{"formula": "LiBiCl4", "case": "sheet, +1.5% biaxial strain in its plane", "xc": "HSE06@PBE", "ionisation energy [eV]": 8.2}
{"formula": "WTe2", "case": "sheet, +0.8% uniaxial strain in its plane, at right angles to a shortest lattice vector", "xc": "HSE06@PBE", "remark": "doubtful: the step to a band edge, which was taken from another method's bands, may not hold here", "ionisation energy [eV]": 4.8}
{"formula": "bismuth telluride", "case": "isolated sheet, +2% biaxial strain in its plane", "xc": "r²SCAN", "ionisation energy [eV]": 5.7}
{"formula": "bismuth(III) sulfide", "case": "isolated sheet, +6% uniaxial strain along a shortest lattice vector", "xc": "HSE06@PBE", "ionisation energy [eV]": 6.8}
{"formula": "cadmium iodide", "case": "isolated sheet, -1% biaxial strain in its plane", "xc": "GGA-PBE", "ionisation energy [eV]": 6.3}
{"formula": "HfSn2S5Se", "case": "isolated sheet, +1.2% biaxial strain in its plane", "xc": "GGA-PBEsol", "ionisation energy [eV]": 6.2}
{"formula": "ordered Sn0.25Ge0.75Se", "case": "isolated sheet, -1.6% biaxial strain in its plane", "xc": "GGA-PBE", "remark": "doubtful", "ionisation energy [eV]": 4.2}
{"formula": "PbO", "case": "sheet, +3% uniaxial strain in its plane, at right angles to a shortest lattice vector", "xc": "DFT-LDA", "ionisation energy [eV]": 5.1}